Computed values

Task: estimate the r²SCAN+rVV10 result for a neutral Se-on-Cd antisite in Pb2CdSe2Te (Immm) (30-atom cell, from the pure elements).
Answer: formation energy 2.18 eV

Task: estimate the DFT-HSE06 result for Ru substituting for Ti in Ti2C (I41/amd) (1 in 16).
Answer: near-Fermi-level density of states (DOS, window half-width ≈ 0.4 eV) 0.482 states/eV per atom

Task: estimate the HSE06+D3(BJ) result for a substitutional Sn impurity at the Bi site (site 3 of 3) in trigonal ScBi₃Sb₂Te₉ (P3m1) (substitution level 1/9).
Answer: theoretical widest gap in the density of states around EF 0.388 eV and theoretical HOMO-LUMO gap 0.000 eV

Task: estimate the DFT-PBEsol result for tetragonal Ga₂GeSe (I4̄2d) (remark: without LO-TO splitting).
Answer: highest phonon wavenumber at q = 0 (without LO–TO splitting) 289 cm^-1

Q: What does DFT-r2SCAN give for a substitutional Ca impurity at the Mo site in A15 trimolybdenum silicide (substitution level 1/24)?
A: The energy of substitution is 2.91 eV.

Q: What does DFT (LDA) give for the monoclinic SnGe₄C (010) surface (Cm) (3.8-Å-thick slab)?
A: The E_vac − E_VBM is 4.79 eV.

Q: What does N12 give for Sc4HfNi5 (P4/mmm)?
A: The near-Fermi-level density of states (DOS, window half-width ≈ 0.4 eV) is 0.773 states/eV per atom.

Q: What does DD-r²SCANH give for rhombohedral magnesium orthovanadate (R3̄m)?
A: The theoretical band gap is 5.88 eV.
In the lab, Mg3V2O8 (Cmce) shows an optical gap of 3.85 eV (fundamental absorption boundary, optical absorption).